According to HSE, BaZn2 (No. 191) has a density of states N(E) averaged over approximately EF ± 0.4 eV of 0.727 states/eV per atom. According to r²SCAN, Mn8B3C (No. 89) has a density of states N(E) averaged over approximately EF ± 0.4 eV of 1.009 states/eV per atom.